First-principles data

the (010) AlCo2Zr2 surface (space group #71) (10.4 Å thick) was studied in DFT-HSE06 (remark: doubtful: it includes the strain energy of another functional's geometry), where its surface energy γ equals 2.16 J/m2.
Within PBE0-1/3, InSc3Ca2O8 (space group #8) is found to have a mixing energy relative to CaSc2O4 and CaIn2O4 in the Cmcm structure of 7.264 meV atom⁻¹.
CoPt2Cu4 (space group Immm) was studied in DFT-r2SCAN, where its cell parameter a equals 2.697 angstrom, its b equals 3.612 angstrom, its length of lattice vector c equals 18.28 angstrom, its density ρ equals 13.11 g/cc, its ⟨dNN⟩ equals 2.551 angstrom and its minimum interatomic distance equals 2.472 angstrom.
the (110) SnAuPd4 surface (space group #12) (10.7 Å thick) was studied in PET-MAD-S 1.6 (machine-learned potential), where its surface energy γ equals 1.53 J/m2.